At the HSE06 level, N on O's site next to a vacancy of In in InGaZnO4 [P2/m] (an ordered alloy) shows a pair binding energy for Fermi level at the conduction band minimum (isolated defects minus complex) of -1.06 eV.